Computed values

[r2SCAN+rVV10] NH4RbCd2F6 [Pmn21]: density = 4.39 g/cm³, energy above competing phases = 0 meV/atom, cohesive energy = 3.57 eV/atom